Fe$_2$Ni$_3$Zn (Pmmm), neutral Zn-on-Ni antisite (next to 8 Fe and 4 Ni), 36-atom simulation cell, with respect to the elemental phases
functional: DFT-PBEsol
E$_{form}$: 0.2 eV

Ga2Al3P3As2 (Cm), neutral As-on-Ga antisite (next to 2 As and 2 P), 30-atom cell, from the pure elements
functional: DFT (r2SCAN)
remark: doubtful: it includes the strain energy of another functional's geometry
E$_{form}$: 2.6 eV

copper (Cu), neutral Cu self-interstitial, 27-atom simulation cell, with respect to the elemental phases
functional: DFT (r2SCAN)
remark: doubtful: it includes the strain energy of another functional's geometry
E$_{form}$: 3.9 eV

α-Sn (Fd-3m), neutral Cu interstitial, 32-atom cell, from the pure elements
functional: PBE+D3(BJ)
remark: doubtful
E$_{form}$: 1.5 eV

TaNbN2 (Pmm2), neutral Nb-on-Ta antisite, 32-atom cell, from the pure elements
functional: MACE-MPA-0 (machine-learned potential)
E$_{form}$: 0.0 eV

LiOH (P4/nmm), neutral H interstitial, 48-atom cell, from the pure elements
functional: PBE+D3(BJ)
remark: doubtful: the cell isn't fully relaxed
E$_{form}$: 2.5 eV

K2PtF6 (P-3), neutral F interstitial, 27-atom cell, from the pure elements
functional: DFT-PBE
remark: doubtful: it includes the strain energy of another functional's geometry
E$_{form}$: 1.0 eV

WSiC$_2$ (R3m), neutral C vacancy (4-fold site), 28-atom simulation cell, with respect to the elemental phases
functional: DFT-PBEsol
E$_{form}$: 0.3 eV